gas-phase dissociation SiHEt → SiEt + H
functional: ωB97M-V//ωB97X-D3(BJ)
remark: not checked against measurements
bond dissociation energy D_0: 3.26 eV